Relaxed structures from a DFT study of Ge on Al's site next to Y on Al's site in AlN (P63mc)

They can include metastable forms, forms that only their symmetry keeps from distorting, and reference structures, such as a clean host or a free molecule. Many lattices were held, and may come from another functional. Learned potentials proposed many of the starting structures, and made any amorphous part.

A supercell with the defect (78 Al, 1 Ge, 80 N and 1 Y atoms, charge +1), relaxed in r2SCAN:
160
Lattice="-12.4285 0 0 6.2142 -5.3817 9.9579 -1.5536 13.4542 0" pbc="T T T"
Al -12.452 1.81 0.005
Al -3.113 1.795 0
Al -9.318 1.879 0.005
Al -10.89 4.511 0.004
Al -4.64 4.502 0.012
Al -1.557 4.478 0.004
Al -12.449 7.15 0.007
Al -6.197 7.149 0.012
Al -3.102 7.172 0.007
Al -10.929 9.788 0.001
Al -1.566 9.835 0.008
Al -4.652 9.854 0.001
Al -3.128 12.576 0.016
N -10.878 -0.9 1.886
N -4.66 -0.901 1.897
N -1.551 -0.893 1.903
N -9.321 1.794 1.898
N -6.218 1.796 1.899
N -3.108 1.788 1.897
N 0.003 1.789 1.894
N -10.877 4.487 1.899
N -7.771 4.484 1.898
N -4.655 4.488 1.913
N -1.552 4.481 1.905
N -9.323 7.182 1.896
N -6.209 7.168 1.914
N -3.103 7.176 1.91
N -0.006 7.171 1.907
N -10.881 9.872 1.893
N -7.765 9.868 1.896
N -4.656 9.866 1.906
N -1.556 9.871 1.903
N -7.768 -0.897 2.115
Al -10.873 0.923 2.504
Al -4.664 0.896 2.491
Al -1.557 0.902 2.498
Al -9.324 3.598 2.495
Al -6.215 3.594 2.491
Al -3.106 3.581 2.488
Al 0.002 3.59 2.489
Al -10.874 6.28 2.486
Al -7.772 6.277 2.486
Al -4.652 6.278 2.505
Al -1.558 6.274 2.503
Al -9.318 8.972 2.489
Al -6.212 8.966 2.488
Al -3.11 8.962 2.503
Al -0.003 8.963 2.492
Al -1.581 11.649 2.51
Al -4.661 11.66 2.496
Al -7.764 0.923 2.553
Al -10.871 11.635 2.561
Al -7.742 11.647 2.552
N -9.347 -1.803 4.43
N -6.195 -1.804 4.433
N -3.103 -1.785 4.388
N 0.003 -1.784 4.387
N -7.77 0.92 4.432
N -4.663 0.897 4.39
N -1.552 0.898 4.392
N 1.557 0.89 4.387
N -9.325 3.587 4.391
N -6.218 3.588 4.387
N -3.106 3.578 4.381
N 0.007 3.58 4.382
N -7.774 6.275 4.384
N -4.652 6.281 4.416
N -1.557 6.277 4.41
N 1.557 6.276 4.38
N -9.324 8.976 4.389
N -6.218 8.972 4.384
N -3.104 8.968 4.411
N 0.003 8.971 4.38
Al -7.768 -0.894 4.969
Al -4.654 -0.89 4.996
Al -1.554 -0.892 4.986
Al 1.547 -0.892 5.01
Al -9.326 1.801 5
Al -6.21 1.799 4.994
Al -3.108 1.79 4.982
Al 0.001 1.791 4.983
Al -7.77 4.482 4.975
Al -4.659 4.469 4.962
Al -1.551 4.466 4.963
Al 1.552 4.485 4.977
Al -9.326 7.178 4.968
Al -6.225 7.179 4.951
Al -3.101 7.176 5.015
Al 0.011 7.178 4.961
Al -7.769 9.861 4.993
Al -4.669 9.877 4.964
Al -1.54 9.874 4.971
Al 1.55 9.858 4.999
N -1.546 4.45 6.849
N -6.239 7.186 6.848
N 0.027 7.187 6.847
N -6.218 -3.59 6.892
N -3.13 -3.568 6.855
N 0.024 -3.566 6.855
N 3.109 -3.59 6.892
N -7.771 -0.9 6.876
N -4.663 -0.887 6.887
N -1.552 -0.897 6.883
N 1.558 -0.889 6.892
N -6.216 1.789 6.886
N -3.107 1.789 6.882
N 0.006 1.782 6.876
N 3.103 1.796 6.891
N -7.77 4.485 6.881
N -4.666 4.456 6.857
N 1.553 4.483 6.878
N -9.323 7.18 6.868
N -3.105 7.174 6.973
Al -4.72 6.243 7.386
Al -1.48 6.234 7.414
Al -7.783 6.278 7.425
Al -6.216 8.972 7.425
Al -3.103 9.048 7.422
Al -6.217 -1.787 7.462
Al -3.114 -1.777 7.468
Al 0.008 -1.779 7.478
Al 3.109 -1.793 7.472
Al -7.771 0.891 7.467
Al -4.663 0.903 7.476
Al -1.551 0.899 7.471
Al 1.557 0.898 7.484
Al -6.224 3.573 7.467
Al -3.103 3.583 7.455
Al 0.01 3.57 7.468
Al 3.103 3.586 7.471
Al 1.562 6.276 7.46
Al 0 8.968 7.464
Al 3.104 8.968 7.469
N -1.551 -4.214 9.278
N -4.913 6.145 9.269
N -1.302 6.134 9.268
N -4.655 -4.505 9.365
N 1.544 -4.494 9.371
N 4.662 -4.484 9.371
N -6.212 -1.796 9.368
N 3.11 -1.8 9.374
N -3.136 -1.743 9.365
N 0.024 -1.736 9.373
N -4.667 0.914 9.375
N -1.554 0.909 9.372
N 1.571 0.897 9.378
N 4.653 0.88 9.37
N -6.253 3.544 9.369
N 0.039 3.534 9.368
N -3.11 3.612 9.365
N 3.111 3.584 9.37
N -7.807 6.282 9.362
N 1.61 6.266 9.361
Y -3.077 7.171 9.875
Al 0.026 -3.51 9.956
Al -1.555 -0.881 9.956
Al -3.108 1.8 9.956
Al -1.493 4.425 9.951
Ge -6.281 7.159 9.956
Al 0.076 7.154 9.952
